With r2SCAN meta-GGA, we obtain for titania(B) [C2/m, No. 12] a me* of 2.30 m₀. Measurements on TiO2 (anatase, I41/amd) find an electron mass of 1 m_e (single crystal).

With r2SCAN meta-GGA, we obtain for Ti4C2ON [P2/m] a formation energy per atom of -1.73 eV/atom.

Calculations on Hf4RhAg [P4/mmm, No. 123] with r2SCAN meta-GGA yield a R at λ = 450 nm of 50 %, a R at λ = 550 nm of 56 %, a R at λ = 633 nm of 51 % and a R at λ = 650 nm of 50 %.

Calculations on BaV2TeO8 [P21/c, No. 14] with r2SCAN meta-GGA yield a hole mass 4° off the bc-plane normal of 0.99 m₀, a hole effective mass mh* at 4° from [001] of 1.8 m₀ and an effective mass of holes in the b direction of 2.1 m₀.